Computed values

Q: What does DFT-HSE06 give for CaSc$_2$O$_4$ (space group Pnma, #62) (ε = +4.5% along [010], all other strain components zero)?
A: The computed lowest direct band-gap energy E$_{dir}$ is 5.198 eV.

Task: estimate the DFT-PBEsol result for Ta$_4$NbMo (space group Amm2, #38).
Answer: near-Fermi-level density of states (DOS, window half-width ≈ 0.2 eV) 1.147 states/eV per atom

Q: What does DFT-HSE06 give for Co$_2$HfSi$_2$ (space group I4/mmm, #139)?
A: The computed E$_g$ is 0.00 eV.

Task: estimate the DD-r2SCANH result for ScAgMo$_2$O$_8$ (space group P-3m1, #164).
Answer: computed lowest direct band-gap energy E$_{dir}$ 6.113 eV

Task: estimate the MACE-MPA-0 (machine-learned potential) result for TaNbInC (space group P-3m1, #164).
Answer: atomic volume 16.1 Å³/atom

Q: What does DFT-r2SCAN give for ordered Zr$_{0.5}$Ti$_{0.5}$PtSi (space group P-4m2, #115)?
A: The electron effective mass m* is 0.55 mₑ.

Task: estimate the BEEF-vdW result for MgBeSe2 (space group I-42d).
Answer: computed lowest direct band-gap energy E$_{dir}$ 3.045 eV

Q: What does DFT-HSE06 give for La$_2$LuScO$_6$ (space group P-6m2, #187)?
A: The atomic volume is 19.3 Å³/atom.

Task: estimate the rVV10 result for C$_{18}$H$_{12}$N$_4$ (space group P-1, #2) (+1.5% isotropic strain within the (001) plane).
Answer: energy difference ΔE with respect to the unstrained lattice 0.225 meV/atom and average of the two in-plane principal stresses (tension taken as positive) 0.207 GPa

Q: What does DFT-PBEsol give for PdCu$_2$Si (space group P4/mmm, #123)?
A: The near-Fermi-level density of states (DOS, window half-width ≈ 0.2 eV) is 0.401 states/eV per atom and the ΔE relative to I4/mmm is 17.19 meV/atom.

Task: estimate the DFT-HSE06 result for Pb$_3$MoO$_6$ (space group C2/m, #12) (-1% isotropic strain within the (001) plane).
Answer: a-axis lattice constant 9.829 Å, unit cell dimension b 5.718 Å, c-axis lattice parameter 6.399 Å, crystal density 8.781 g/cm³, average nearest-neighbour interatomic distance 2.063 Å and shortest center-to-vertex distance in the O coordination polyhedron 1.849 Å

Q: What does SevenNet-l3i5 (machine-learned potential) give for BaIrRhO$_6$ (space group P-31m, #162)?
A: The isotropic shear modulus μ (Hill approximation) is 29.25 GPa, the Hill Young's modulus E$_H$ is 77.76 GPa, the C11 is 149.7 GPa, the C12 is 84.86 GPa, the C13 is 45.76 GPa and the C33 is 83.00 GPa.

Task: estimate the DFT-HSE06 result for B$_2$PAs (space group I-42d, #122) (ε = +1.6% along [001], all other strain components zero).
Answer: computed lowest direct band-gap energy E$_{dir}$ 2.189 eV, hole effective mass (harmonic mean over directions) 0.258 mₑ, energy difference ΔE with respect to the unstrained lattice 3.196 meV/atom and axial stress under uniaxial loading (tensile positive) 5.202 GPa

Task: estimate the DFT-r2SCAN result for Li8Cu (space group I4/mmm) (-1% biaxial strain in the (100) plane).
Answer: near-Fermi-level density of states (DOS, window half-width ≈ 0.2 eV) 0.423 states/eV per atom

Task: estimate the SevenNet-l3i5 (machine-learned potential) result for AgCu3Al3 (space group R3m).
Answer: lowest zone-center optical phonon frequency (negative if imaginary) 47.22 1/cm

Q: What does PET-MAD-S 1.6 (machine-learned potential) give for AgZn$_5$ (space group I4/mcm, #140)?
A: The lowest zone-center optical phonon frequency (negative if imaginary) is -42.25 1/cm.